| Compound | Symmetry | System | Theory | Remark | Result |
|---|---|---|---|---|---|
| Ga dangling bond back-bonded to three As atoms near the Al2O3/In0.5Ga0.5As(110) interface | - | 1.2 Å into the In0.5Ga0.5As from interface 1, the upper (110) face of In0.5Ga0.5As against Al2O3, total charge 0, reaction: Ga• + H2 → Ga-H + H | r2SCAN | one path at one site in one model; the released atom ends up bonded, not free; not checked against measurements | barrier for the forward reaction 0.58 eV |
| aqueous-phase TS2 for Si-C bond dissociation of the organosilicate low-k dielectric cluster Si(OH)2F-CH3 by NH2O⁻ | - | 3 further explicit waters, etchant at 1 mol/L, associative path; at this point: Si-O forms and H transfer | B3LYP-D4/C-PCM | - | Si–C_LG distance (LG: leaving group) 1.909 angstrom; magnitude of the unstable-mode frequency 845 cm^-1; silicon–oxygen separation along the forming bond 2.114 angstrom; angle between the incoming and leaving groups at the reaction center 172 degrees |
| C | Fd-3m | Be on C's site, charge -2, atom: C with 3 C at 1.51 Å and 1 Be at 1.64 Å, 1.6 Å from the defect | PBEsol ΔSCF on r2SCAN geometries | such values missed their lab check; one k-point can split like atoms by about 0.3 eV | C 1s core-level binding energy shift from the defect-free crystal -4.12 eV |
| Si(100)(2×1) with 0.5 ML OH and 0.5 ML H paired on each dimer, with OH confined to one side of the row | - | N atom (in a molecule with no bond to the surface; bonded to 3 H; accepting an H bond from O, donating an H bond to O) of intact adsorbed NH3, coverage 0.85 per nm² | r2SCAN ΔSCF on r2SCAN+rVV10 geometries | the surface is metastable, as it has a lower form | N 1s BE (vs. E_vac of the adsorbate-free surface, one-point calibration to experiment) 404.19 eV |
| reaction iPr-dad* → CH3CH(CH2)NCHCHNCH(CH3)CH3* + H* on Al-terminated NiAl(100) | - | iPr-dad: 1,4-diisopropyl-1,4-diazabutadiene | harmonic transition-state theory on r2SCAN+rVV10//rev-vdW-DF2 | the same calculation in rev-vdW-DF2 missed its lab check on barriers | log10 kf(200 °C) in s⁻¹ -0.1; log10 kf(300 °C) in s⁻¹ 2.1; log10 kf(400 °C) in s⁻¹ 3.7; log10 of the backward rate constant in site⁻¹ s⁻¹ at 300 °C and unit coverages -4.2; log10 of the probability of reaction per surface impingement from the gas at 300 °C 0.0 |
| HfO2 | Pca2_1 | hydrogen at an interstitial site neighboring hafnium-site strontium, in its lowest form at each charge | DD-r2SCAN | not checked against measurements | (-/3-) thermodynamic transition level above the valence band edge 4.54 eV; pressure coefficient of the (-1/-3) charge transition level with respect to the valence band edge 8 meV/GPa; pressure coefficient of the (-1/-3) transition level relative to the conduction band, as depth below the CBM 3 meV/GPa |
| Pt | Fm-3m | Pd on Pt's site next to a vacancy of Pt, in the lowest form on its migration path | RPBE | a rival form or path lies close; the same calculation in PBEsol missed its lab check | defect relaxation volume -7.3 Å^3 |
| amorphous Ga-Zn oxide (Ga:Zn = 2:1) | - | Ga atom (neighbours O at 1.80, 1.86 and 1.92 Å; H at 1.65 Å; nearest metal Zn at 3.06 Å; 1.65 Å from the defect) at an O vacancy holding one H (charge +1; as H on metal; the missing O was bonded to 2 Ga and 1 Zn; nearest metals Zn at 1.9 Å, Ga at 2.0 Å, Ga at 2.5 Å, Ga at 3.1 Å and Ga at 3.2 Å) | LAK ΔSCF on r2SCAN geometries | not checked against measurements; a learned potential made the glass; without the cell's charged background, about 0.2 eV higher per unit of positive charge | Ga 2p core-level shift (CLS) from the mean Ga binding energy in the pristine film 0.40 eV |
| decomposition of surface-bound CH3CH2C(O)CHCCCH to surface-bound CH2CH2C(O)CHCCCH and hydrogen adatom on Ir(100) | - | - | optB88-vdW//rev-vdW-DF2 | not checked against measurements | ΔrE for separately adsorbed species -0.32 eV |
| individual Zr atom on the (0001) surface of Os | - | - | RPBE | the same calculation in r2SCAN+rVV10 missed its lab check on barriers | lowest-barrier direction's hop activation energy 0.394 eV |
| the gas-phase ligand exchange SiHF3 + BH3 → SiH2F2 + BH2F | - | - | PW6B95-D3(BJ)//ωB97X-D3(BJ) | not checked against measurements | ΔH‡ (298 K, singlet path, vs. separated reactants) 45.1 kJ mol⁻¹ |
| a stack of MoS2, WS2 and MoS2 (bottom to top) in AbA CaC AbA stacking | - | sites lettered from the bottom, anions in capitals, strained to a common lattice | rev-vdW-DF2 | not checked against measurements; this method probably binds layers somewhat too strongly | interlayer binding energy Eb per interface 22.51 meV/Å² |
| zinc-blende InP | F-43m | hydrogen at an interstitial site neighboring phosphorus-site carbon, charge 0, atom: C with 1 H at 1.11 Å and 3 In at 2.22 Å, part of the defect | PBEsol ΔSCF on r2SCAN geometries | such values missed their lab check; one k-point can split like atoms by about 0.3 eV | C 1s XPS chemical shift vs. C on the P site (q = -1) 0.31 eV |
| hydroxylated alpha-phase Al2O3 (0001) with 15.3 × 10¹⁴ bridging OH groups per cm² | - | O atom (in a molecule with no bond to the surface; bonded to C and Si; accepting 2 H bonds from O) of intact adsorbed SiMe3(OEt), coverage 0.73 per nm² | HSE06 ΔSCF on r2SCAN+rVV10 geometries | not checked against measurements | core-level O 1s binding-energy shift (relative to O bonded to C and Si in gaseous SiMe3(OEt)) -0.53 eV |
| PtSi | Pnma | cleavage on the (101) plane, MnP-type structure, axes b < a < c, cut between atomic planes 0.78 Å apart, with Si outermost on both sides | r2SCAN | in r2SCAN the structure is unstable, or nearly so, even before it's strained | number of broken bonds per unit area 40.6 per nm² |
| Ru diffusion along the Σ5(310)[001] symmetric tilt GB in bcc Mo | - | - | RPBE | the same calculation in r2SCAN missed its lab check | E_segr vs the solute in its ground-state site in bulk Mo (<0 = bound) -0.64 eV |
| amorphous multicomponent oxide with In, Ga and Zn cations in a mole ratio of 1:3:6 | - | Zn atom (bonded to 4 O; 3.92 Å from the defect) at an O vacancy with one H 2.5 Å away (charge -1; as H on metal; the missing O was bonded to 1 Ga and 2 Zn; the metals nearest to the vacant site are Zn at 1.3 Å, Ga at 1.7 Å, Ga at 2.8 Å, Zn at 2.9 Å and Zn at 3.4 Å) | r2SCAN | such values missed their lab check; a learned potential made the glass; metals trap two of the electrons, and in HSE06 such forms are almost never as stable as charge +1 | electric quadrupole interaction constant C_Q(⁶⁷Zn) -18.3 MHz; quadrupole asymmetry parameter η 0.81 |
| α-cristobalite SiO2(101) slab bearing 4.9 single silanols (≡Si-OH) per square nanometer of surface | - | band of the C-H stretch of CH2 bonded to two C (mixed with the symmetric C-H stretch of CH2 bonded to two C; one mode per cell) at the reacting site after the step O-H* + Ir(EtCp)(cod) → O-Ir(cod)* + EtCpH (cod = 1,5-cyclooctadiene), 1.6 nm² cell | PBEsol | such values missed their lab check in r2SCAN+rVV10; another conformer than in r2SCAN+rVV10; the product may have lower forms | ω_harm 2925 cm^-1 |
| initially bare Au(111), after adsorbing 27.5 F per nm² | - | removal of one surface atom as AuF(g), 0.87 nm² cell | rev-vdW-DF2//r2SCAN+rVV10 | not checked against measurements; a rebuilt layer, which a real surface needn't reach; an upper bound | lowest-energy removal cost among the sites examined, any ligands taken off the surface 3.10 eV |
| amorphous multicomponent oxide with In, Ga and Zn cations in a mole ratio of 10:1:1 | - | O atom (neighbours Zn at 1.88 Å (which has 4 O), In at 2.08 Å (6 O), Zn at 2.11 Å (5 O), In at 2.40 Å (6 O); 2.57 Å from the defect) at interstitial H (charge -1; as H on metal; nearest metals Zn at 1.8 Å, In at 1.9 Å, In at 2.9 Å, In at 3.3 Å and In at 3.4 Å) | r2SCAN | not checked against measurements; a learned potential made the glass; the structure isn't a minimum in HSE06; usually not the lowest form at this charge; without the cell's charged background, about 0.2 eV higher per unit of positive charge; with the core hole its sign may differ | initial-state contribution to the O 1s binding energy shift from the average over O atoms in the defect-free film -0.60 eV; initial-state O 1s core-level binding energy shift relative to the same atom in the defect-free structure -0.57 eV |
| HfO4Si | I4_1/amd | antisite silicon on the hafnium sublattice neighboring antisite silicon on the hafnium sublattice, charge +2, C1 symmetry, atom: the other of the defect's two Si, with 4 O as neighbours | r2SCAN | further local modes may be missing | on-site force constant along the stiffest axis (all other atoms fixed) 57.9 eV/Å²; middle eigenvalue of the on-site force-constant matrix with all other atoms held fixed 43.1 eV/Å²; on-site force constant along the softest direction (all other atoms fixed) 32.2 eV/Å² |
| product complex (PC) for the ligand exchange Ta(CH3)2Cl3(g) + Al(CH3)3(g) → Ta(CH3)3Cl2(g) + Al(CH3)2Cl(g) | - | singlet | PBE0-D3(BJ)//ωB97X-D3(BJ) | not checked against measurements | enthalpy relative to the separated reactants at 298 K -70.2 kJ mol⁻¹ |
| the aqueous cleavage of the Si-C bond of SiF3-CH2SiH3 (a cluster model of SiC or SiCO) by F⁻ with NH4⁺ | - | 3 further explicit waters, etchant at 1 mol/L, its parts already together, associative path | ωB97M-V/SMD//B3LYP-D4 | this method missed its lab check | ΔEel(separated reactants → reactant complex) -6.6 kJ mol⁻¹; electronic energy of the first transition state relative to the separated reactants (Si-F forms and Si-O forms) 10.7 kJ/mol; electronic energy ΔE of the addition intermediate referenced to the free reactants -64.6 kJ mol⁻¹; ΔE(TS2, Si–C cleavage + H transfer) vs. separated reactants 48.1 kJ mol⁻¹; electronic energy change from the isolated reactants to the product complex -162.1 kJ mol⁻¹ |
| Si2H6 adsorbed on the clean In0.5Ga0.5As(110) surface | - | coverage 0.69 per nm², intact | r2SCAN+rVV10 | the alloy is an ordered stand-in; some Bader basins are ill defined | net charge of the adsorbed species by Bader partitioning -0.01 e |